{"compound": "hydroxylated monoclinic HfO₂(1̄11) surface (2.3 terminal OH/nm², 2.3 bridging OH/nm²)", "system": "P atom (in C4H10O3P; bonded to 3 O and C) of reacted BuPO3H2 (split into C4H10O3P (on Hf) and H (on O)), surface concentration Γ = 0.76 nm⁻²", "method": "r²SCAN ΔSCF on r²SCAN+rVV10 geometries", "remark": "not checked against measurements; other products may be lower", "core-level P 2p3/2 binding-energy shift (relative to P bonded to 3 O and C in gaseous BuPO3H2) [eV]": -0.89, "initial-state part of the P 2p3/2 shift (relative to P bonded to 3 O and C in gaseous BuPO3H2) [eV]": 0.48, "final-state (screening) part of the P 2p3/2 shift (relative to P bonded to 3 O and C in gaseous BuPO3H2) [eV]": -1.37}